We ran DFT-r2SCAN on ZrNi4As2 (P4_2/mnm, #136) and found that its electronic DOS at the Fermi energy is 0.74 per eV per atom.